Computed values

We ran r2SCAN+U on Li<sub>2</sub>Cr<sub>3</sub>VO<sub>8</sub> (R-3m) and found that its enthalpy of formation is -2.37 eV/atom.
Experimentally, CuI (marshite, F-43m) has a formation enthalpy of -67.8 kJ/mol (298 K). When wurtzite CuI (P63mc) is calculated with r²SCAN, the enthalpy of formation is -0.19 eV/atom.
We ran r²SCAN on KLiS (P4/nmm) and found that its enthalpy of formation is -1.43 eV/atom.
We ran HSE06+D3 on KLiNb<sub>2</sub>O<sub>6</sub> (P4mm) and found that its enthalpy of formation is -2.58 eV/atom.
We ran r²SCAN on Na<sub>7</sub>Lu<sub>8</sub>AuS<sub>16</sub> (C2) and found that its enthalpy of formation is -2.00 eV/atom.
When Pr<sub>2</sub>Ni<sub>2</sub>Sn (Immm) is calculated with r²SCAN, the enthalpy of formation is -0.49 eV/atom.
As measured, ZrCl2 (phase not stated) has a formation enthalpy of -520 kJ/mol. We ran HSE06+D3 on ZrCl<sub>2</sub> (R-3m) and found that its enthalpy of formation is -1.94 eV/atom.
We ran r²SCAN on LaPa<sub>4</sub> (P4/nmm) and found that its enthalpy of formation is 0.11 eV/atom.
When Bi<sub>2</sub>MgS<sub>4</sub> (R-3m) is calculated with r2SCAN+rVV10, the enthalpy of formation is -0.76 eV/atom.
We ran r2SCAN+rVV10 on Pd<sub>3</sub>PaSe<sub>4</sub> (P4<sub>2</sub>/mmc) and found that its enthalpy of formation is -0.79 eV/atom.
We ran r²SCAN on Cs<sub>3</sub>YAs<sub>2</sub>O<sub>6</sub> (P-3m1) and found that its enthalpy of formation is -2.16 eV/atom.
Measurements on KNO2 (rhombic) find a formation enthalpy of -88.39 kcal/mol (298 K). When KNO<sub>2</sub> (P2<sub>1</sub>/c) is calculated with r²SCAN, the enthalpy of formation is -0.98 eV/atom.
We ran r2SCAN+rVV10 on BaAlSnH (P3m1) and found that its enthalpy of formation is -0.64 eV/atom.
We ran r²SCAN on Y<sub>4</sub>Ti<sub>3</sub>RuSi<sub>4</sub> (P-42m) and found that its enthalpy of formation is -0.77 eV/atom.
When La<sub>2</sub>MgGe<sub>2</sub> (P4/mbm) is calculated with r²SCAN, the enthalpy of formation is -0.85 eV/atom.
We ran r2SCAN+rVV10 on HgTh(AsO<sub>4</sub>)<sub>2</sub> (I-4m2) and found that its enthalpy of formation is -1.97 eV/atom.